Calculated properties

When lanarkite-type Pb2MoO5(0 0 1) is calculated with r2SCAN+rVV10, the surface energy per unit area is 0.52 J m⁻².
We ran r2SCAN+U on the (010) surface of Ag2CuFeO4 (space group P2/m) (remark: may be polar) and found that its surface energy per unit area is 1.01 J m⁻².